DFT results

Crystal, Symmetry, System, Theory, Remark, Result
Y₄Ir₂Pd(101̄1) slab, R3̄m, film 8.2 angstroms in thickness, vdW-DF-C09, doubtful: it includes the strain energy of another functional's geometry, surface energy σ 1.8 J m-2
NiGa₅, I4/mcm, "Pt on the Ni site (PtNi), site fraction 1/4", optB88-vdW, doubtful: it includes the strain energy of another functional's geometry, substitution energy -0.7 eV
Mg₂Cd₃ZnS₆, P3m1, "Ag on the Cd site (AgCd) (site 1 of 3), site fraction 1/12", GGA-PBEsol, "doubtful: the moment doesn't fit the electron count, so bands are partly filled on this k-mesh", net spin magnetisation per cell 0.532 μB; highest spin moment of any atom 0.107 μB
WAlO₄(100) slab, Cmmm, film 6.3 angstroms in thickness, r2SCAN+SOC, -, density of states within about 0.2 eV of the Fermi energy 0.133 states/eV per atom
Ag2CuAl2, R3m, "(11-20) surface, 8.6 Å film", SevenNet-l3i5 (machine-learned potential), -, surface energy σ 0.9 J m-2
Nb₅Si₃ (pentaniobium trisilicide), Fmmm, "Sb on the Si site (SbSi) (site 3 of 3), site fraction 1/12", PET-OMAD-S (machine-learned potential), -, substitution energy 2.3 eV
AgAl₇(112̄0) slab, R3̄m, film 7.2 angstroms in thickness, r²SCAN, -, work function φ 4.1 eV
Cr₁₆CoNi, C2/m, -, MEAM (force field), -, incompressibility 190 GPa
Ag₃O₄ (trisilver tetroxide), P2₁/c, "(010) surface plane, film 4.6 angstroms in thickness", vdW-DF-C09, -, surface energy σ 1.2 J m-2
Ag₂Sn₃Se₈, C2/m, "neutral Ag-on-Sn antisite defect (AgSn) (site 1 of 2), 26-atom supercell", GGA-PBEsol, -, mean outward relaxation of the nearest neighbours around the defect -0.017 Å; largest host-atom relaxation distance 0.609 Å
AgGeAsO5, C2/c, "neutral Ag vacancy, 32-atom cell", HSE, -, net spin magnetisation per cell 1 μB
TiTaC, P3m1, -, GGA-PBEsol, -, formation energy per atom -0.6 eV/atom
NbAu₂(001) slab, I4/mmm, film 12.1 angstroms in thickness, r2SCAN+SOC, doubtful, density of states within about 0.2 eV of the Fermi energy 0.753 states/eV per atom
V4InC2Sb, P-6m2, "W substituting for V (site 2 of 2), 1 in 16", r2SCAN+SOC, -, density of states within about 0.4 eV of the Fermi energy 0.742 states/eV per atom
Ta₂W₂SSe₇, P3m1, "Sb on the Se site (SbSe) (site 3 of 7), site fraction 1/21", r2SCAN+D3(BJ), -, substitution energy 2.3 eV
CoAg₃Cu₂(100) slab, C2/m, film 16.4 angstroms in thickness, GGA-PBEsol, -, surface energy σ 1.4 J m-2
MgScPd₄Sn₂, R3̄m, -, PET-OMat-S (machine-learned potential), -, formation energy per atom -0.8 eV/atom
V8Au, I4/mmm, "(100) surface, 17.7 Å film", HISS, "doubtful: a missing or small moment may come from starting with too little spin, or none", work function φ 3.4 eV
TiNb₂B₂, P4/mbm, -, GGA-PBEsol, -, formation energy per atom -0.7 eV/atom
InAlAsSb(110) slab, Pmn2₁, film 15.0 angstroms in thickness, HSE, -, mean nearest-neighbour (NN) spacing 2.541 Å; film thickness t from the outermost nuclear positions 13.22 Å; shortest interatomic distance 2.429 Å
Sr9Sn3O2, P-3m1, "Ge substituting for Sn (site 2 of 2), 1 in 6", r2SCAN+SOC, -, substitution energy 0.7 eV
ordered Mo₀.₅W₀.₅Pt₂, C2/m, -, optB86b-vdW, -, density of states within about 0.4 eV of the Fermi energy 0.563 states/eV per atom
CaPtAl₄, P2₁/m, "Zn on the Al site (ZnAl) (4-fold site), site fraction 1/16", GGA-PBEsol, -, density of states within about 0.4 eV of the Fermi energy 0.330 states/eV per atom
CdZn₂Te₃, P3m1, -, DD-r2SCANH, -, calculated max. energy gap near E_F 1.994 eV; calculated E_gap (HOMO-LUMO) 1.994 eV